{"formula": "tetragonal Mg-Nd-Ni compound MgNd2Ni2", "sg": "P4/mbm, #127", "xc": "r2SCAN meta-GGA", "net magnetic moment μ [μ_B/atom]": 1.37}
{"formula": "tetragonal vanadium tin oxide (VSnO4)", "sg": "I4_1md, #109", "case": "(110) facet, 4.6 Å thick", "xc": "HSE06 hybrid DFT", "net magnetic moment μ [μ_B/atom]": 0.08}